Calculated properties

With rSCAN, we obtain for a sheet of BN [Fmm2] (number of layers: 2) an ionization potential (IP) of 6.03 eV.